Simulation summary

AlCoFe₂Sc₂ (C2/m) | PBEsol | Fe–neighbour distance averaged over the 6 closest atoms 2.468 Å